Simulation summary

Compound, Symmetry, Theory, Result
Y6SnSe5, C2/m, DFT-HSE06, computed band gap 0.0 eV
CdTl2Rb2Br6, C2/m, r²SCAN+rVV10, energy above hull 62 meV/atom; cohesive energy 2.82 eV/atom; density 4.82 g/cm³; formation energy with spin-orbit coupling -1.281 eV/atom
C9H18AgClN6S3, R3c, r²SCAN+rVV10, electron mass (in the ab plane) 8.1 m_e; electron mass (along c) 6.2 m_e
Mn4VTa, F-43m, DFT-r2SCAN, interband ε2 (3 eV) 21; interband ε2 (5 eV) 11
Rh2NiCr2, C2/m, DFT-r2SCAN, field gradient Vzz (Cr) -0.46 ×10²¹ V/m²; field gradient's asymmetry (Cr) 0.40; quadrupole coupling size (Cr) 1.68 MHz; highest NQR line (Cr) 0.864 MHz; field gradient Vzz (Ni) 1.79 ×10²¹ V/m²; field gradient's asymmetry (Ni) 0.41
SnSr, Cmcm, DFT-r2SCAN, "electrons per atom (filled shells, Sn 5s) 1.6; band centre from the Fermi level (filled shells, Sn 5s) -7.29 eV; electrons per atom (filled shells, Sn 5p) 3.6; band centre from the Fermi level (filled shells, Sn 5p) -2.01 eV"
Ga2Co4Nb3, P-3m1, DFT-r2SCAN, magnetisation 0.47 T; spin polarisation at Fermi level 85 %
PtRhNi2, I-4m2, DFT-r2SCAN, reflectance (450 nm) 65 %; reflectance (550 nm) 72 %; reflectance (633 nm) 73 %; reflectance (650 nm) 73 %
ordered CdSnAs0.5P1.5, C2, DFT-HSE06, computed least direct gap 0.97 eV; computed band gap with spin-orbit coupling 0.94 eV; computed least direct gap with spin-orbit coupling 0.94 eV
Sc5Si3, P63/mcm, DFT-r2SCAN, unscreened plasma energy of free electrons 1.87 eV; least unscreened plasma energy over polarisations 1.79 eV; lowest plasmon 15.49 eV; sunlight absorbed by an opaque piece 49 %; daylight through a 10 nm film 24 %; width of hyperbolic range 0.00 eV
C11H23Cl2NSi2Ti, P-1, DFT-HSE06, computed least direct gap 3.42 eV; computed band gap with spin-orbit coupling 3.39 eV
Rb5AsS4Cl2, Amm2, r²SCAN+rVV10, volume 34 Å³ per atom